Calculated properties

B1 NpSe (110), slab thickness = 10.1 Å by r2SCAN → total magnetic moment per atom 2.2 μB per atom
PtCo2 (110) (#139), slab thickness = 5.6 Å by BEEF-vdW → total magnetic moment per atom 1.4 μB per atom
NbFeS5 (P21/m), sheet, 1 layer by HSE06 (remark: doubtful: the cells may be in different spin or electronic states, so their differences needn't come from the stated change) → total magnetic moment per atom 0.2 μB per atom
Ca2Mn2P2N (C2/m), (010) surface, 7.4 Å film by r2SCAN (remark: doubtful) → total magnetic moment per atom 0.2 μB per atom